First-principles data

At the r²SCAN level, monoclinic Ca4Cu2Ag5 in P2/m, #10 shows a Drude plasma energy ħΩ_p of 4.44 eV, a Fermi velocity v_F (rms) of 6.91 ×10⁵ m/s, an electrical resistivity times electron MFP of 18.4 ×10⁻¹⁶ Ω m², a minimum plasma energy ħω_p of 4.06 eV, a largest intraband plasma frequency of 4.75 eV and a figure of merit ρλ along the optimal transport axis of 17.5 ×10⁻¹⁶ Ω m².

According to r²SCAN, orthorhombic Pd2PtIn in Pmmn, #59 has a Drude plasma energy ħΩ_p of 4.85 eV, a Fermi velocity v_F (rms) of 6.14 ×10⁵ m/s, an electrical resistivity times electron MFP of 13.6 ×10⁻¹⁶ Ω m², a minimum plasma energy ħω_p of 4.56 eV, a largest intraband plasma frequency of 5.29 eV and a figure of merit ρλ along the optimal transport axis of 12.3 ×10⁻¹⁶ Ω m².

At the r²SCAN level, BaInSn4 in Immm shows a Drude plasma energy ħΩ_p of 4.29 eV, a Fermi velocity v_F (rms) of 7.85 ×10⁵ m/s, an electrical resistivity times electron MFP of 22.8 ×10⁻¹⁶ Ω m², a minimum plasma energy ħω_p of 2.82 eV, a largest intraband plasma frequency of 4.98 eV and a figure of merit ρλ along the optimal transport axis of 17.2 ×10⁻¹⁶ Ω m².

According to r²SCAN, V2Sb in I4/mmm has a Drude plasma energy ħΩ_p of 2.44 eV, a Fermi velocity v_F (rms) of 3.25 ×10⁵ m/s, an electrical resistivity times electron MFP of 29.5 ×10⁻¹⁶ Ω m², a minimum plasma energy ħω_p of 0.73 eV, a largest intraband plasma frequency of 2.94 eV and a figure of merit ρλ along the optimal transport axis of 20.5 ×10⁻¹⁶ Ω m².

According to r²SCAN, Cr3Pt5 in Cmmm has a Drude plasma energy ħΩ_p of 4.60 eV, a Fermi velocity v_F (rms) of 3.75 ×10⁵ m/s, an electrical resistivity times electron MFP of 9.87 ×10⁻¹⁶ Ω m², a minimum plasma energy ħω_p of 4.46 eV, a largest intraband plasma frequency of 4.76 eV and a figure of merit ρλ along the optimal transport axis of 9.53 ×10⁻¹⁶ Ω m².

According to r2SCAN+rVV10, trigonal Nb2Se3 in P3m1, #156 has a Drude plasma energy ħΩ_p of 2.26 eV, a Fermi velocity v_F (rms) of 2.92 ×10⁵ m/s, an electrical resistivity times electron MFP of 35.2 ×10⁻¹⁶ Ω m², a minimum plasma energy ħω_p of 0.87 eV, a largest intraband plasma frequency of 2.70 eV and a figure of merit ρλ along the optimal transport axis of 25.3 ×10⁻¹⁶ Ω m².

At the r²SCAN level, orthorhombic Ca3Zn9Ge2 in Immm, #71 shows a Drude plasma energy ħΩ_p of 4.53 eV, a Fermi velocity v_F (rms) of 6.31 ×10⁵ m/s, an electrical resistivity times electron MFP of 16.1 ×10⁻¹⁶ Ω m², a minimum plasma energy ħω_p of 3.85 eV, a largest intraband plasma frequency of 5.52 eV and a figure of merit ρλ along the optimal transport axis of 11.2 ×10⁻¹⁶ Ω m².

At the r²SCAN level, monoclinic Y6PdSe2S3 in C2/m, #12 shows a Drude plasma energy ħΩ_p of 2.70 eV, a Fermi velocity v_F (rms) of 3.69 ×10⁵ m/s, an electrical resistivity times electron MFP of 27.2 ×10⁻¹⁶ Ω m², a minimum plasma energy ħω_p of 2.10 eV, a largest intraband plasma frequency of 3.17 eV and a figure of merit ρλ along the optimal transport axis of 21.7 ×10⁻¹⁶ Ω m².

According to r²SCAN, monoclinic NbS in Cm, #8 has a Drude plasma energy ħΩ_p of 1.19 eV, a Fermi velocity v_F (rms) of 2.39 ×10⁵ m/s, an electrical resistivity times electron MFP of 91.1 ×10⁻¹⁶ Ω m², a minimum plasma energy ħω_p of 0.94 eV, a largest intraband plasma frequency of 1.46 eV and a figure of merit ρλ along the optimal transport axis of 64.0 ×10⁻¹⁶ Ω m².

According to r2SCAN+rVV10, monoclinic La3IrBiO in P21/m, #11 has a Drude plasma energy ħΩ_p of 2.13 eV, a Fermi velocity v_F (rms) of 2.86 ×10⁵ m/s, an electrical resistivity times electron MFP of 34.4 ×10⁻¹⁶ Ω m², a minimum plasma energy ħω_p of 1.35 eV, a largest intraband plasma frequency of 2.43 eV and a figure of merit ρλ along the optimal transport axis of 25.6 ×10⁻¹⁶ Ω m².

According to r2SCAN+rVV10, tetragonal Ag4SnTe5 in I4/m, #87 has a Drude plasma energy ħΩ_p of 4.53 eV, a Fermi velocity v_F (rms) of 6.25 ×10⁵ m/s, an electrical resistivity times electron MFP of 15.7 ×10⁻¹⁶ Ω m², a minimum plasma energy ħω_p of 4.24 eV, a largest intraband plasma frequency of 5.06 eV and a figure of merit ρλ along the optimal transport axis of 12.6 ×10⁻¹⁶ Ω m².

At the r²SCAN level, monoclinic La4NSeS2 in P2/m, #10 shows a Drude plasma energy ħΩ_p of 2.99 eV, a Fermi velocity v_F (rms) of 4.25 ×10⁵ m/s, an electrical resistivity times electron MFP of 25.4 ×10⁻¹⁶ Ω m², a minimum plasma energy ħω_p of 2.63 eV, a largest intraband plasma frequency of 3.29 eV and a figure of merit ρλ along the optimal transport axis of 21.8 ×10⁻¹⁶ Ω m².